Calculated properties

Task: estimate the r2SCAN result for AlGa$_{2}$Mg$_{5}$ (space group P6$_{3}$/mmc, hexagonal).
Answer: unscreened plasma energy of free electrons 4.82 eV, least unscreened plasma energy over polarisations 3.88 eV, lowest plasmon 12.34 eV, plasmonic quality −ε1/ε2 at 633 nm 0.27, sunlight absorbed by an opaque piece 28 % and daylight through a 10 nm film 9 %

Task: estimate the r2SCAN result for HfMg$_{5}$ (space group P4/mmm, tetragonal).
Answer: states at the Fermi level 0.41 per eV per atom

Q: What does r2SCAN+rVV10 give for Cl$_{5}$CuK$_{2}$Mg (space group Cmc2$_{1}$, orthorhombic)?
A: The electron density of states mass is 0.42 m_e, the effective density of conduction states at 300 K is 6.9e+18 per cm³, the distance to the next conduction band is 0.88 eV, the hole mass is 4.3 m_e, the hole density of states mass is 6.3 m_e and the effective density of valence states at 300 K is 4e+20 per cm³.

Q: What does r2SCAN give for CSbSc$_{4}$Si (space group Cmcm, orthorhombic)?
A: The states at the Fermi level is 0.69 per eV per atom.

Task: estimate the r2SCAN+U shifted to the HSE06 gap result for MgCrV(PO4)2(OH)2 (space group P-1).
Answer: refractive index at long wavelengths 1.73, electronic permittivity 3.00, refractive index at 589 nm 1.76, birefringence at long wavelengths 0.078, birefringence at 589 nm 0.083 and Abbe number 41

Task: estimate the r2SCAN+rVV10 result for C$_{5}$H$_{6}$ClN$_{3}$O (space group Pnma, orthorhombic).
Answer: field gradient Vzz (O) 15.8 ×10²¹ V/m², field gradient's asymmetry (O) 0.39, quadrupole coupling size (O) 9.79 MHz, highest NQR line (O) 2.85 MHz, field gradient Vzz (Cl) 34.4 ×10²¹ V/m² and field gradient's asymmetry (Cl) 0.25

Task: estimate the r2SCAN result for the Mössbauer hyperfine parameters of 99Ru in Ni$_{2}$RuSc$_{5}$ (space group I4/mcm, tetragonal).
Answer: isomer shift against Ru metal (Ru) 0.28 mm/s, quadrupole coupling (Ru) -0.67 mm/s, field gradient Vzz (Ru) -8.67 ×10²¹ V/m² and field gradient's asymmetry (Ru) 0.00

Task: estimate the HSE06 result for Br$_{8}$NaV$_{3}$ (space group R$\bar{3}$m, rhombohedral).
Answer: calculated band gap 0.5 eV

Task: estimate the r2SCAN+rVV10 result for PSbSe$_{2}$Y$_{4}$ (space group P2/m, monoclinic).
Answer: reflectance (450 nm) 29 %, reflectance (550 nm) 24 %, reflectance (633 nm) 20 % and reflectance (650 nm) 19 %

Q: What does r2SCAN+rVV10 give for AsMnRb (space group P4/nmm, tetragonal)?
A: The field gradient Vzz (Rb) is 0.118 ×10²¹ V/m², the field gradient's asymmetry (Rb) is 0.00, the quadrupole coupling size (Rb) is 0.380 MHz, the highest NQR line (Rb) is 0.190 MHz, the field gradient Vzz (Mn) is 2.41 ×10²¹ V/m² and the field gradient's asymmetry (Mn) is 0.00.

Q: What does r2SCAN give for AuBa$_{6}$Rh$_{2}$ (space group C2/m, monoclinic)?
A: The mean Bader charge (Ba) is 0.89 e, the mean Bader charge (Rh) is -1.82 e and the mean Bader charge (Au) is -1.69 e.

Q: What does r2SCAN give for Al$_{3}$C$_{3}$Hf$_{2}$Ti$_{4}$ (space group C2/c, monoclinic)?
A: The formation energy is -0.8 eV/atom.